## tetragonal CaRuFeSi2 (I-4m2, #119), Cu-for-Fe substitution, on 1 of 5 sublattice sites
GGA-PBEsol results
substitution energy: -0.15 eV

## orthorhombic Zr3Ir2NiZnAl2(010) surface (Amm2, #38), film thickness 18.3 Å
r²SCAN results
density of states within about 0.2 eV of the Fermi level: 0.630 states/eV per atom

## rhombohedral Ti2Ru4PtAl3(11-20) surface (R3m, #160), film thickness 8.5 Å
r²SCAN results
mean distance to the nearest neighbour: 2.544 Å
distance between the film's outermost nuclei: 6.623 Å
shortest distance between two atoms: 2.491 Å

## trigonal V4CP2N (P-3m1, #164), neutral N-on-P antisite defect, cell size N_atoms = 32
GGA-PBEsol results
density of states within about 0.4 eV of the Fermi level: 0.613 states/eV per atom